When the reaction Mg* + F* + Hhfac(g) → Mg(hfac)* + HF(g) at a top Mg atom (originally bonded to 5 F) on (110) MgF2 (1.58 nm² cell) is calculated with r2SCAN+rVV10 (remark: not checked against measurements), the reaction energy for uptake of the ligand is -0.69 eV. When an O atom (neighbours Zn at 1.99 Å (which has 4 O), In at 2.01 Å (5 O), In at 2.18 Å (6 O); 3.32 Å from the defect) at an O vacancy (charge 0; the missing O was bonded to 1 In and 3 Zn; nearest metals Zn at 1.6 Å, In at 1.7 Å, Zn at 1.8 Å, Zn at 2.8 Å and Zn at 3.3 Å) in amorphous InGaZnO4 is calculated with r2SCAN ΔSCF (remark: not checked against measurements; a learned potential made the glass; includes a lasting rearrangement of the glass), the O 1s BE shift vs. mean O BE of the defect-free film is -0.55 eV. When gaseous ReMe(CO)5 is calculated with PBE0-D3(BJ), the shortest Re-C distance, centre to ligand is 1.962 angstrom, the d_max(Re-C), center to ligand is 2.273 angstrom, the IAO atomic charge at the Re centre is 0.48 e and the QTAIM charge on the central Re is 1.34 e. We ran RPBE//r2SCAN+rVV10 on the removal of one surface atom as H2O(g) on hydroxylated α-cristobalite SiO2(101) (4.9 single silanols/nm²) after adsorption of 3.7 HCl/nm² (1.63 nm² cell) (remark: not checked against measurements; an upper bound) and found that its lowest-energy removal cost among the sites examined, any ligands taken off the surface is 0.44 eV. We ran harmonic transition-state theory on r2SCAN+rVV10//rev-vdW-DF2 on the reaction BH2N(CH3)2* → N(CH3)2* + BH2* on Mo(321) (remark: the same calculation in rev-vdW-DF2 missed its lab check on barriers) and found that its log10 of the rate constant of the forward reaction in s⁻¹ at 200 °C is 4.4, its log10 of the rate constant of the forward reaction in s⁻¹ at 300 °C is 6.1, its log10 of the rate constant of the forward reaction in s⁻¹ at 400 °C is 7.2, its log10 k_b (s⁻¹ per site, unit coverages) at 300 °C is -1.5 and its log10 of the reaction probability per gas-surface collision at 300 °C is 0.0. We ran ωB97X-D3(BJ) on an intermediate of the gas-phase ligand exchange In(CH3)3 + Al(CH3)2Cl → In(CH3)2Cl + Al(CH3)3 (singlet, with both the old and the new bonds) and found that its In–C distance (bond broken in the reaction) is 2.40 angstrom, its Mayer bond order of the In–C bond broken in the reaction is 0.43, its Al–Cl distance (bond broken in the reaction) is 2.29 angstrom, its Mayer bond order of the Al–Cl bond broken in the reaction is 0.66, its In-Cl bond distance (bond that forms during the reaction) is 2.55 angstrom and its MBO(In–Cl) for the bond formed during the reaction is 0.42. When the third transition state in the aqueous cleavage of the Si-O bond of Si(OH)3-OAl(OH)3⁻ (a cluster model of a silicate of Al) by H3PO4 (3 further explicit waters, etchant at 1 mol/L, associative path; at this point: Si-O breaks) is calculated with B3LYP-D4/C-PCM, the Si–O distance to the leaving group is 2.145 angstrom and the imaginary-mode frequency ν_i (magnitude) is 81 cm⁻¹. When Nb on the Al site in sapphire (aluminum oxide) (charge +2, no free-carrier scattering, 1e20 defects/cm³, averaged over directions) is calculated with PBEsol (partly with r2SCAN force constants) + T-matrix and Boltzmann transport (remark: the same calculation in r2SCAN missed its lab check on dopants that give free carriers; may not be converged in the phonon mesh), the lattice thermal conductivity κ_L at 300 K in the mass-only approximation for defect scattering is 29.7 W/(m·K). We ran r2SCAN+rVV10 on the reaction Cl* + H* → HCl(g) (recombinative desorption) at two neighbouring rebonded atoms at a step's foot (Si-Cl and Ge-H) on otherwise clean Si(001)-(2×1) with rebonded SB step edges (4.73 nm² cell) (remark: not checked against measurements; a structure isn't fully relaxed; the steps were kept buckled, though a level form with spins is lower in some methods) and found that its reaction energy with products at infinite separation is 2.62 eV. We ran r2SCAN+rVV10//rev-vdW-DF2 on Ru(chd) adsorbed on Ru(0001) precovered with 1.9 C6H6 per nm² (1.59 nm² cell, chd: 1,3-cyclohexadiene) (remark: the same calculation in rev-vdW-DF2 missed its lab check on clean surfaces; the clean surface's cell may differ in width) and found that its change in E_ads with respect to the pristine surface (positive = less strongly bound) is 0.47 eV. When a slab model of the orthorhombic Pca21 HfO2 (001) surface (free-standing, 3 cation layers) (polar axis c, bare) is calculated with LDA on r2SCAN+rVV10 geometries (remark: not checked against measurements; includes the effect of the field from its faces' net charge; it may have no barrier to the lower form; only metastable), the surface excess energy per unit area relative to the parent crystal, averaged over both sides is 2.551 J/m² and the ΔE vs. bulk monoclinic (P21/c) is 1439.0 meV per cation. We ran r²SCAN on an unsupported (110) film with a thickness of 2.92 nm, made of tungsten [Im-3m, #229] (13 atomic layers, 300 K, current along [001]) (remark: not checked against measurements) and found that its ballistic conductance per unit width for a Fermi level shift of -0.2 eV is 34.7 G₀/nm, its ballistic conductance per unit width for a Fermi level shift of -0.1 eV is 34.8 G₀/nm, its ballistic conductance per unit width for a Fermi level shift of +0.1 eV is 38.9 G₀/nm and its ballistic conductance per unit width for a Fermi level shift of +0.2 eV is 42.4 G₀/nm. When [Fe(C3H4N2)(OH)(H2O)4]²⁺ dissolved in water (octahedral, sextet, ligand bound by 1 ring N, protonated at ring N; ligand, in any protonation state: imidazole) is calculated with ωB97M-V/SMD//B3LYP-D4 with no outer waters, the orbital energy of the HOMO is -9.526 eV, the LUMO level (possibly a diffuse orbital) is -1.412 eV, the solvation energy from a continuum solvent model is -845.9 kJ mol⁻¹ and the magnitude of the dipole moment with the center of mass as origin is 7.04 D. When the initial uptake of bis(cyclopentadienyl)dimethylhafnium after the inhibitor acetic acid (100 Pa; a layer with a one-molecule gap in each cell wherever it stays) on bare W(110) versus amorphous SiO2 with 4.1 OH per nm² (precursor at 10 Pa) is calculated with transition-state theory on r2SCAN+rVV10 (no better than guessing on published processes) (remark: this method missed its lab check on sticking probabilities; first steps on ideal surfaces, not a film's selectivity; one patch of a glass that a learned potential made; the slab has a lower form; this approach missed its lab check on selectivity; uptake on SiO2 may be too low; uptake on W(110) may be too low), the log10 of the relative uptake rate on W(110) versus SiO2 at 150 °C is -40.2 and the log10 of the relative uptake rate on W(110) versus SiO2 at 250 °C is -32.9. When the MoCl5···SiH2 reactant complex on the gas-phase insertion pathway to Mo(SiH2Cl)Cl4 (doublet) is calculated with ωB97M-V//ωB97X-D3(BJ) (remark: not checked against measurements), the relative enthalpy at 298 K (vs. separated reactants) is -127.6 kJ mol⁻¹. When the reaction O-H* + Zr(NMe2)4 → O-Zr(NMe2)3* + HNMe2 (Zr(NMe2)4 = tetrakis(dimethylamido)zirconium) on TiN(111) surface with a full O monolayer at bulk-continuation N sites, one in three O present as O-H (0.93 nm² cell) is calculated with r2SCAN+rVV10 (remark: this method missed its lab check on barriers; from a constrained structure, not a true saddle), the apparent activation energy relative to the separated reactants is -1.66 eV. We ran ωB97M-V/C-PCM//B3LYP-D4 on Ge(GeH3)2(SiH3)-H + HF (Ge-H cleavage in water, SiGe cluster model) (3 further explicit waters, etchant at 1 mol/L, direct path with no adduct) (remark: this method missed its lab check; the change with temperature is unreliable; ωB97M-V's barriers for Ge and SiGe are far above those from measured etch rates) and found that its decadic logarithm of the Eyring–Polanyi rate per bond in s⁻¹ at 80 °C with etchant at 1 mol dm⁻³ is -13.9. We ran r²SCAN on H at an interstitial site adjacent to H at an interstitial site in 2H-tungsten diselenide [P6_3/mmc, #194] (2H polytype, at the measured lattice, charge 0, Ci but nearly C2h symmetry, local vibrational mode: the 4th highest of 5, mainly a rattling of the whole H2 molecule) and found that its harmonic isotopic wavenumber shift for H → D substitution at both H sites of the defect is -173.8 cm⁻¹ and its ν(H)/ν(D) (harmonic, H → D at both defect H atoms) is 1.392. We ran ωB97M-V/SMD//B3LYP-D4 on the Ge-O hydrolysis step in acidic wet etching of GeO2 (modeled by the Ge(OH)F2-OGe(OH)3 cluster) with aqueous H3O⁺ (3 further explicit waters, etchant at 1 mol/L, associative path) (remark: this method missed its lab check; probably too high, as the hydronium must stay beside the bond) and found that its ΔE‡_elec(gas) contribution to ΔG‡ (25 °C) is 65.3 kJ mol⁻¹, its implicit solvation term in ΔG‡ (25 °C) is -102.7 kJ mol⁻¹, its zero-point energy contribution to the Gibbs free energy of activation at 25 °C is 21.1 kJ mol⁻¹, its thermal enthalpy correction to ΔG‡ (excluding ZPE) at 25 °C is -8.8 kJ mol⁻¹ and its entropy correction (-TΔS) to the Gibbs activation energy at 25 °C is 77.5 kJ mol⁻¹. When the initial uptake of SiH4 with no inhibitor on H/Ge(100)-(2×1) (1 H per dimer atom) vs a-SiO2 (OH density 4.1 nm⁻²) (precursor at 10 Pa) is calculated with transition-state theory on rev-vdW-DF2//r2SCAN+rVV10 (no better than guessing on published processes) (remark: this method missed its lab check on sticking probabilities; first steps on ideal surfaces, not a film's selectivity; one patch of a glass that a learned potential made; the slab has a lower form; this approach missed its lab check on selectivity), the log10 of the uptake rate on H-terminated Ge normalized to that on SiO2 at 400 °C is -1.0, the log10 of the uptake rate on H-terminated Ge normalized to that on SiO2 at 500 °C is -0.7 and the log10 of the uptake rate on H-terminated Ge normalized to that on SiO2 at 600 °C is -0.4. We ran rev-vdW-DF2 on the band of the Si-N stretch of NH2 bonded to Si (mixed with the motion of the slab's own bonds; 3 modes per cell) at the reacting site after the step N-H* + MoF6 → N-MoF5* + HF on NH2/NH-terminated β-Si3N4(0001) (6.0 NH2 nm⁻², 6.0 NH nm⁻²) (1.5 nm² cell) (remark: not checked against measurements; the product may have lower forms) and found that its out-of-plane IR intensity per cell is 36 km/mol. We ran HISS on the O2 interstitial in amorphous Ga-Zn oxide with a cation ratio of Ga:Zn = 2:1 (at a site beside a void where it rests at charge 0 as a triplet O2 molecule, with O bonded to no metal, and O bonded to no metal) (remark: a learned potential made the glass; not checked against measurements, and a related check on crystals missed; one site in one model) and found that its E_c − ε(0/2-) is 1.01 eV, its E_c − ε(0/-) is 1.23 eV and its E_c − ε(-/2-) is 0.78 eV. We ran PBE0-D3(BJ) on the gas-phase reaction Mg(iPr)2 → Mg(iPr) + iPr (remark: not checked against measurements) and found that its bond dissociation energy at 298 K (as an enthalpy) is 182.5 kJ mol⁻¹ and its reaction entropy ΔS_r (298 K, 1 bar) is 173 J/(mol K). When the unimolecular gas-phase decomposition of Hf(SH) to Hf + SH is calculated with B2GP-PLYP-D3(BJ)//ωB97X-D3(BJ) (remark: not checked against measurements; spin-contaminated; an atom's spin-orbit lowering may be too small; the neutral has a lower form), the D_0 is 3.80 eV.